First-principles data

amorphous Al2O3, reaction Al-O + HCl → Al-Cl + H-O of one molecule with one Al-O bond, at one 1.88 Å bond picked for a low transition state, with the attacked Al bonded to 5 O, and the leaving O to 3 Al at angles of 94° and 131° to the bond
functional: PBE0-D3(BJ) on r²SCAN+rVV10 geometries
remark: the same calculation in r2SCAN+rVV10 missed its lab check on reaction energies; a learned potential made the glass; other bonds change too; the search is unsure in glasses with a metal; the molecule falls apart with no barrier; the attacked bond doesn't fully break
reaction energy (from the free gas and the empty glass, negative if favourable): -0.55 eV

aqueous [Sb(OH)6]⁻ ion, octahedral, S = 0
functional: B3LYP-D4/C-PCM with no outer waters
highest harmonic wavenumber: 3784 cm-1

ZrCp(NMe2)3 adsorbed on bare α-quartz SiO2(0001), closed by siloxane bridges, intact molecule, surface coverage 0.70 nm^-2
functional: r²SCAN+rVV10
deformation energy of the surface: 0.01 eV
deformation energy of the adsorbate: 0.06 eV
interaction energy of the deformed adsorbate and surface: -0.71 eV
nonlocal dispersion term of the adsorption energy: -0.55 eV

Si(100)-(2×1):F with one F on each dimer atom, etch step (*Si)2GeF2 + HF(g) → (*Si)GeF3 + *SiH (HF breaking the Ge-Si back bond; once the site has reacted with 1 F2; Ge in place of the reacting Si atom), lateral cell area of 1.18 nm²
functional: r²SCAN+rVV10
Ge-F distance at the transition state (a bond that the reaction forms): 1.91 Å
Si-H distance at the transition state (a bond that the reaction forms): 1.79 Å
F-H distance at the transition state (a bond that the reaction breaks): 1.17 Å
Ge-Si distance at the transition state (a bond that the reaction breaks): 2.95 Å
lower bound on the transition state's imaginary frequency: 855 cm-1

beta-MgPd3 (Pm-3m), r2SCAN structure
functional: r²SCAN + Boltzmann transport with a constant relaxation time
remark: this method missed its lab check on Hall coefficients for a constant mean free path
ordinary weak-field Hall coefficient at 295 K (negative if electron-like): -1.66 ×10⁻¹⁰ m³/C

cubic aluminum (Al) (Fm-3m), zinc replacing aluminum at the intrinsic stacking fault on the (111) plane, relative to the bulk site
functional: RPBE on rescaled r²SCAN geometries (VASP)
remark: not checked against measurements
site energy (1.2 Å from the fault's middle, in hexagonal stacking): 0.005 eV
site energy (3.5 Å from the fault's middle, in cubic stacking): 0.013 eV
site energy (5.8 Å from the fault's middle, in cubic stacking): -0.009 eV

amorphous InGaZnO4, Zn atom (bonded to 5 O at 1.97 to 2.29 Å), defect-free, quenched sample 4
functional: r²SCAN with semicore states
remark: such values missed their lab check; a learned potential made the glass
quadrupole coupling C_Q of ⁶⁷Zn: -24.9 MHz

B33 HfNi, geometry optimized at the r²SCAN level, axis convention a < c < b
functional: r²SCAN+SOC + Boltzmann transport with a constant mean free path
remark: the same calculation in r2SCAN missed its lab check
apparent carrier density from the size of the mean Hall coefficient at 295 K: 28.0 ×10²² cm⁻³
Hall mobility at 295 K per nm of mean free path: 0.154 cm²/(V s)

amorphous mixed oxide of indium, gallium and zinc in the atomic proportions 4:1:1, In atom (with a share of the trapped electrons; neighbours O at 2.09, 2.18, 2.25 and 2.35 Å; nearest metal In at 2.94 Å; 1.82 Å from the defect) at an O vacancy (charge 0; the missing O was bonded to 2 In and 1 Ga; nearest metals In at 1.6 Å, In at 1.8 Å, Ga at 2.8 Å, In at 3.2 Å and In at 3.9 Å)
functional: r2SCAN
remark: a learned potential made the glass; includes a lasting rearrangement of the glass
gain of s electrons in the atom's sphere (relative to the same atom without the defect): 0.08

amorphous mixed oxide of indium, gallium and zinc in the atomic proportions 2:1:1, H atom (of a hydroxyl; nearest O at 0.969 and 2.46 Å; its O has Zn at 1.99 Å (which has 4 O), In at 2.23 Å (6 O), In at 2.35 Å (7 O)) at interstitial H (charge -1; as a hydroxyl; nearest metals Zn at 2.3 Å, In at 2.6 Å, In at 2.7 Å, In at 3.0 Å and In at 3.0 Å)
functional: HSE06 on r²SCAN geometries
remark: such values missed their lab check, which had only other elements; a learned potential made the glass; it may ionize in a larger cell; metals trap two of the electrons, and in HSE06 such forms are almost never as stable as charge +1
quadrupole coupling C_Q of ²H: 0.294 MHz
field-gradient asymmetry η: 0.04

gas-phase dissociation SnMeCl3 → SnMeCl2 + Cl
functional: CCSD(T)//ωB97X-D3(BJ)
remark: not checked against measurements
bond dissociation energy at 0 K: 3.81 eV

gas-phase reaction Mo2O2Cl6 → 2 MoOCl3
functional: r²SCAN-D4//PBE0-D3(BJ)
remark: not checked against measurements; a ground state's spin is unsure
dissociation enthalpy at 298 K: 101.0 kJ/mol

HI* dissociation to H* and I* on δ-Ni2Si(100) with Ni termination (indexed with b < a < c)
functional: harmonic transition-state theory on RPBE//rev-vdW-DF2
remark: the saddle is mainly another motion than the bond's breaking
log10 of the forward rate constant in s⁻¹ (200 °C): 11.5
log10 of the forward rate constant in s⁻¹ (300 °C): 11.6
log10 of the forward rate constant in s⁻¹ (400 °C): 11.7
log10 of the backward rate constant in s⁻¹ (300 °C, per site at unit coverages): 0.5
log10 of the reaction probability per collision from the gas (300 °C): -0.6

the reaction NiCp2* → Ni(cyclo[CCHCHCHCH])(Cp)* + H* on Ni/Si-terminated NiSi(111) precovered with 1.3 (Cp) per nm², 1.54 nm² cell
functional: optB88-vdW//rev-vdW-DF2
remark: the same calculation in rev-vdW-DF2 missed its lab check on clean surfaces' barriers; any barrier to entering the layer is left out
energy of the transition state relative to the gas-phase reactant: -0.84 eV

amorphous mixed oxide of indium, gallium and zinc in the atomic proportions 1:3:2, Zn atom (bonded to 5 O at 1.88 to 2.13 Å), defect-free, melt-quenched sample 4
functional: LAK on r²SCAN geometries
remark: such values missed their lab check; a learned potential made the glass
quadrupole coupling C_Q of ⁶⁷Zn: -16.6 MHz

gas-phase dissociative ionization e⁻ + Ir(hfac) → Ir + hfac⁺ (rearranged) + 2 e⁻, hfac: hexafluoroacetylacetonato
functional: PBE0-D3(BJ)//ωB97X-D3(BJ)
remark: not checked against measurements; includes a large, rough spin-orbit shift
thermochemical threshold energy at 0 K: 13.49 eV

CH3CH(CH3)OH adsorbed on W(110)
functional: rev-vdW-DF2
remark: this method missed its lab check
adsorption energy (negative if bound): -1.04 eV
formation energy (against CH4(g), H2O(g) and H2(g)): 1.09 eV

reaction C2F5CN(g) → CF3CFCN(g) + F(g), parent molecule: pentafluoropropionitrile
functional: CCSD(T)//ωB97X-D3(BJ)
remark: not checked against measurements
bond dissociation energy at 0 K: 4.59 eV

niobium incorporated at one Si lattice site 4.4 Å beneath the Si-terminated (111) surface of TiSi2 (C54), unit cell with a < b < c
functional: rev-vdW-DF2
remark: the clean surface is partly reconstructed
height of Nb above the clean surface's top atoms: -4.39 Å
displacement of Nb from the lattice site: 0.18 Å
distance from Nb to the nearest Si: 2.58 Å
distance from Nb to the nearest Ti: 2.62 Å
Bader charge of Nb: 0.34 e
largest displacement of a host atom: 0.17 Å

aqueous cleavage of the Ti-N bond of Ti(OH)3-NHTi(OH)3 (a cluster model of the oxidised surface of a nitride of Ti) by two HF, 3 more waters included explicitly, 1 mol dm⁻³ etchant with its components already associated, metal first takes up the new ligand
functional: r²SCAN-D4/SMD//B3LYP-D4
remark: this method missed its lab check; the change with temperature is unreliable; rough, as its top isn't a saddle; the metal has fewer neighbors than in many solids, so may react far more easily than its film; the metal may hold too few waters; ωB97M-V's barriers on metals are below measured ones; forms with a further bridge, which can be much lower, were left out
log10 of the Eyring rate per bond in s⁻¹ (80 °C, 1 mol/L of preassociated etchant): 7.3

cyclo[CCHCHCHCHCH]* + O* → cyclo[CCCHCHCHCH]* + OH* on Mo(110)
functional: RPBE//rev-vdW-DF2
activation barrier from the separately adsorbed reactants: 1.62 eV

rutile TiO2 with 2 Sc for Ti and 1 O vacancy in 8 formula units, lowest arrangement found, (001) film at -2% biaxial strain, space group Imm2
functional: LDA
remark: not checked against measurements
strain energy relative to the stress-free cell: 24.3 meV per formula unit
mean in-plane stress (positive if tensile): -6.4 GPa

orthorhombic dimolybdenum carbide (Mo2C) (Pbcn), ruthenium substituting for molybdenum, element-rich limits at μ_i = μ_i(pure element) or where a vacancy formation energy reaches zero, other compounds neglected
functional: RPBE on r²SCAN geometries
remark: not checked against measurements
solution energy (Mo-rich, Ru from bulk Ru): 0.82 eV
solution energy (C-rich, Ru from bulk Ru): 0.54 eV

amorphous HfO2 surface with 6.7 OH groups per nm² on which MoF6 has dissociated into adsorbed MoF5 and F (one O atom moves from the surface to Mo as the product relaxes), H2 adsorbed, 1.19 nm² supercell, gas pressure 10 Pa
functional: transition-state theory on rev-vdW-DF2//r²SCAN+rVV10
remark: not checked against measurements; one patch of a glass that a learned potential made; the precursor's own reaction is doubtful
log10 of the equilibrium fractional coverage by the intact molecule, ignoring reactions (250 °C): -8.0

extra Ga atom in ordinary-density amorphous SiO2 built by bond switching, averaged over cells with only the lowest-energy site of each counted
functional: r2SCAN
remark: not checked against measurements; the glass is a bond-switching model
transition level above valence band (+3/+2): 0.13 eV
transition level above valence band (+2/+1): 0.19 eV
transition level above valence band (+1/0): 4.74 eV

wurtzite ZnO with Be on 25% of the cation sites, (0001) film at +1% biaxial strain, one quasi-random Zn36Be12O48 cell
functional: r²SCAN+rVV10
remark: not checked against measurements
lattice constant a: 3.120 Å
lattice constant c: 4.929 Å

tetragonal copper dialuminide (CuAl2) (I4/mcm), indium diffusing by the vacancy mechanism, Al-substitutional, in a pair with V_Al, rich limits at Δμ_i = 0 or zero vacancy formation energy, whichever is reached first, without other compounds
functional: optB86b-vdW on r²SCAN geometries
remark: the same calculation in r2SCAN missed its lab check; diffusion in real samples may be far faster
activation energy of diffusion with equilibrium vacancies (Cu-rich): 1.60 eV
activation energy of diffusion with equilibrium vacancies (Al-rich): 1.84 eV

dissociative ionization of gaseous GeCl2Br into GeClBr + Cl⁺ + 2 e⁻ by electron impact
functional: B2GP-PLYP-D3(BJ)//ωB97X-D3(BJ)
remark: not checked against measurements
thermochemical threshold energy at 0 K: 14.85 eV

the reaction SiClF2* → SiClF* + F* on Si-terminated hexagonal MoSi2(10-11)
functional: harmonic transition-state theory on rev-vdW-DF2
remark: this method missed its lab check on barriers
log10 of the forward rate constant in s⁻¹ (200 °C): 11.8
log10 of the forward rate constant in s⁻¹ (300 °C): 11.9
log10 of the forward rate constant in s⁻¹ (400 °C): 12.0
log10 of the backward rate constant in s⁻¹ (300 °C, per site at unit coverages): 10.7

β-gallium oxide (C2/m), hydrogen substituting for oxygen, O site (CN = 3, incl. 2 Ga_tet), net charge +1
functional: r2SCAN
distance from H to Ga (the 2 nearest Ga): 1.73 Å
stretching force constant between H and Ga (the 2 nearest Ga): 3.0 eV/Å²
distance from H to Ga (the 3rd nearest Ga): 2.47 Å
stretching force constant between H and Ga (the 3rd nearest Ga): -0.8 eV/Å²

the third transition state in the aqueous cleavage of the Si-H bond of Si(OH)2F-H by OH⁻, 3 further explicit waters, etchant at 1 mol/L, associative path; at this point: H transfer
functional: B3LYP-D4/C-PCM
Si-H distance (bond to the leaving group): 3.386 Å
magnitude of the imaginary frequency: 922 cm-1

surface reaction CH2C_ads → CHC_ads + H_ads on single-crystal Ir(111)
functional: harmonic transition-state theory on rev-vdW-DF2
remark: this method missed its lab check on barriers
log10 of the forward rate constant in s⁻¹ (200 °C): -0.1
log10 of the forward rate constant in s⁻¹ (300 °C): 2.3
log10 of the forward rate constant in s⁻¹ (400 °C): 4.0
log10 of the backward rate constant in s⁻¹ (300 °C, per site at unit coverages): 6.4